## Na3In3Se2S4 [C2/m]
PET-OMAD-S (machine-learned potential) results
transverse speed of sound in a polycrystal: 2.316 km/s
elastic Debye temperature: 274.2 K

## SnSi6C [Pm]
GFN1-xTB (tight binding) results
volume: 19.5 Å³/atom

## ordered FeSn0.5Ge0.5 [Fm-3m], same cell size and shape as Fe2AlGe
WC results
magnetic moment: 0.00 μB/atom

## 2H-VSe2 [P63/mmc]
MS0 results
magnetic moment: 0.33 μB/atom

## RuPbTeO6 [P312]
SOGGA results
formation energy: -1.12 eV/atom

## GaAlSc6Si4 [C2/m], biaxial ε∥ = +0.8%, (001) plane
r²SCAN results
lowest optical phonon at the zone centre (negative if imaginary): 87.96 cm⁻¹

## Pt2Mn3 [P4/mmm], under uniaxial strain of +2% in the [100] direction, other dimensions fixed
WC results
remark: not the ground state; doubtful
magnetic moment: 1.82 μB/atom

## AgAuSe4 [P2/c]
r²SCAN results
volume: 23.9 Å³/atom

## Cu3CaSi [I4mm]
HSE06 results
calculated band gap: 0.00 eV

## strontium hexafluoroplumbate [R-3]
SevenNet-l3i5 (machine-learned potential) results
lowest optical phonon at the zone centre (negative if imaginary): 61.73 cm⁻¹

## Sc7AlN8 [Cmmm]
HSE06 results
calculated smallest direct gap: 1.168 eV

## Ir3Nb2Mg [P4/mmm]
HSE06 results
remark: without LO-TO splitting
highest zone-center phonon: 328 cm-1

## Cd3Hg3Se2Te4 [Cm]
PBEsol results
formation energy: -0.30 eV/atom

## Tl2Pt3Sr [P6/mmm]
TM results
volume: 21.3 Å³/atom

## β-cristobalite silica [I-42d]
HSE06 results
calculated band gap: 7.71 eV
lab value: SiO2 (phase not stated): band gap = 9.0 eV (indirect)

## SrNiTeO6 [P312]
MACE-MPA-0 (machine-learned potential) results
volume: 13.6 Å³/atom

## LuNa3BrCl5 [P1]
r2SCAN+D3(BJ)-ATM+SOC results
calculated band gap: 5.66 eV

## SrAuAg [P-6m2]
PBEsol results
formation energy: -0.48 eV/atom

## BaHfP2 [R-3m]
SevenNet-0 (machine-learned potential) results
volume: 25.4 Å³/atom

## Co8B3C [P422]
PBEsol results
remark: without LO-TO splitting
highest zone-center phonon: 553 cm-1

## Y3AlN [Pm-3m]
PET-OMAD-S (machine-learned potential) results
remark: without LO-TO splitting
highest zone-center phonon: 419 cm-1

## TaK3SeTe3 [R3m], uniaxial [1-100] strain of +1.6%
MACE-MPA-0 (machine-learned potential) results
volume: 39.9 Å³/atom

## Zn2Hg3CdSe6 [P1]
MACE-MPA-0 (machine-learned potential) results
bulk modulus: 44 GPa

## SnW2S4Se2 [P3m1]
HSE06 results
remark: doubtful: it includes the strain energy of another functional's geometry
formation energy: -0.43 eV/atom